Simulation summary

Crystal	System	Functional	P local vibrational mode (LVM) frequency, lowest of three, host frozen [cm⁻¹]	Vibrational wavenumber of P in the frozen host (intermediate mode of three) [cm⁻¹]	Wavenumber ν̃ of the highest of three localised phosphorus vibrations in a static lattice [cm⁻¹]
atomic phosphorus incorporated interstitially just below the (111)-oriented Pd surface	1.7 P/nm², most stable site at a depth of 2.15–4.3 Å	rev-vdW-DF2	401	402	451
P adatom on Ru(101̄1)	phosphorus in the energetically favored site, area density 1.5 nm⁻²	rev-vdW-DF2	250	264	290